DFT results

Compound, Space group, Case, Method, Volume per atom [A^3/atom]
SiGe, Imm2, at 1.5 gigapascals, GGA-PBEsol, 22